First-principles data

GLLB-SC run on inverse spinel magnesium orthotitanate (Imma), +1.5% (001) biaxial strain finished: calculated bandgap = 5.03 eV